Computed values

[rev-vdW-DF2] Ga₄Al₂In₂TeSe₃S₄ (Cm): average bond length from Se to its 3 closest atoms = 2.489 Å, average bond length from Te to its 3 closest atoms = 2.634 Å
[rev-vdW-DF2] Sb₄SeSTe₄ (Pm): average bond length from Se to its 3 closest atoms = 2.841 Å, average bond length from S to its 3 closest atoms = 2.712 Å
[r2SCAN+rVV10] Ge₂TeSe₂S₄ (C2/m): average bond length from Se to its 3 closest atoms = 2.549 Å, average bond length from S to its 3 closest atoms = 2.547 Å
[rev-vdW-DF2] HfSn₂S₂Se₄ (Cm): average bond length from Se to its 3 closest atoms = 2.725 Å
[DFT-r2SCAN] Mg₂Ge₂Se₂STe₃ (Cm): average bond length from Se to its 3 closest atoms = 2.740 Å, average bond length from S to its 3 closest atoms = 2.533 Å
[DFT-PBEsol] HgSb2Se2Cl2 (C2/m): average bond length from Se to its 3 closest atoms = 2.733 Å
[r2SCAN+D3(BJ)] Ga₈Te₅Se₂S (Pm): average bond length from Se to its 3 closest atoms = 2.488 Å, average bond length from S to its 3 closest atoms = 2.400 Å
[r2SCAN+rVV10] Ge₃SeS₂ (Ima2): average bond length from Se to its 3 closest atoms = 2.614 Å
[r2SCAN+D3(BJ)] Pt3S3Te2Se (Cm): average bond length from Se to its 3 closest atoms = 2.579 Å, average bond length from Te to its 3 closest atoms = 2.629 Å
[r2SCAN+D3(BJ)] W₃Se₂S₃Te (Cm): average bond length from Se to its 3 closest atoms = 2.538 Å, average bond length from S to its 3 closest atoms = 2.405 Å
[DFT-HSE06] Au₄In₄Te₃Se₅ (P1): average bond length from Se to its 3 closest atoms = 2.582 Å
[DFT-HSE06] Cs₂Rh₂SeS₃ (Cm): average bond length from Se to its 3 closest atoms = 2.500 Å, average bond length from S to its 3 closest atoms = 2.430 Å
[r2SCAN+rVV10] Mo₄SeS₂Te₅ (Cm): average bond length from Se to its 3 closest atoms = 2.563 Å
[r2SCAN+D3(BJ)] PdNb2Se6 (C2/m): average bond length from Se to its 3 closest atoms = 2.594 Å
[r2SCAN+D3(BJ)] Bi₈Te₃SeS₂ (Pm): average bond length from Se to its 3 closest atoms = 2.882 Å, average bond length from Te to its 3 closest atoms = 3.049 Å
[DFT-HSE06] Cs₂Rh₂Se₃S (Cm): average bond length from Se to its 3 closest atoms = 2.522 Å, average bond length from S to its 3 closest atoms = 2.456 Å